{"formula": "Ge2Ru3Ta", "sg": "P4/mmm", "case": "(101) face, thickness t = 11.4 Å", "xc": "r2SCAN", "work function [eV]": 4.60}
{"formula": "In2PSb", "sg": "P1", "case": "germanium substituting for antimony (Ge_{Sb}) (site 2 of 2), 1-in-9 replacement", "xc": "PET-OMAD-S (machine-learned potential)", "ΔE_sub [eV]": 0.71}
{"formula": "Al6W5", "sg": "Cmmm", "xc": "EAM (force field)", "mean atomic volume [A^3/atom]": 17.4}
{"formula": "Ag2CdGeS4", "sg": "I-4", "xc": "PBEsol", "mean atomic volume [A^3/atom]": 22.3}